O at the Σ3 (112)[1-10] symmetric tilt grain boundary (coherent twin) in bcc Mo, 1.37 solute atoms per nm² / r2SCAN meta-GGA (remark: this method missed its lab check) / min. E_seg, E(most stable segregation site) − E(most stable site in bulk Mo) -1.60 eV